DFT results

[TASK] half-Heusler NbIrSn: average electron effective mass = 0.25 m0
[LDA] Cd3S2Se in Immm: electronic density of states near the Fermi level (within about 0.2 eV) = 0.200 states/eV per atom
[LDA] GeTe2 in Pbcn: cell volume per atom = 28.9 A^3/atom
[HSEsol] LiSc2In in Cmcm: electronic density of states near the Fermi level (within about 0.2 eV) = 0.401 states/eV per atom
[r2SCAN] ScSn in Cmcm: electronic density of states near the Fermi level (within about 0.2 eV) = 0.548 states/eV per atom, mean carrier speed at the Fermi energy = 4.534 10⁵ m/s, polarization-averaged intraband plasma energy = 3.670 eV, direction-averaged ρλ = 17.84 10⁻¹⁶ Ω m²
[PET-OMAD-S (machine-learned potential)] Sc2InAlN4 in Pm, +1.5% biaxial strain parallel to (010): cell volume per atom = 13.6 A^3/atom
[MACE-MPA-0 (machine-learned potential)] MgGd3O in R-3m: E_form = -1.21 eV/atom
[PET-OMat-S (machine-learned potential)] Ca2Rh in I4/mcm: cell volume per atom = 26.1 A^3/atom